Formula  Case  Functional  Remark  log10(net TOF / s⁻¹) at 150 °C, without competing reactions  log10(net TOF / s⁻¹) at 250 °C, without competing reactions  log10(net TOF / s⁻¹) at 350 °C, without competing reactions  log10(net TOF / s⁻¹) at 450 °C, without competing reactions
amorphous HfO2 with 6.7 F per nm²  reaction F* + MoO2Cl2 → MoO2FCl2* (bound by one of its O in the place of that F), 1.19 nm² cell, gas at 10 Pa  transition-state theory on HSE06-D3(BJ)//r2SCAN+rVV10  r2SCAN+rVV10 missed its lab check on sticking probabilities; a lower path may exist; includes a rearrangement of the surface; one patch of a glass that a learned potential made; the product can fall back, so it assumes a further step that takes 1 s; the slab has a lower form; with estimated vibrations  -8.9  -7.1  -6.4  -7.2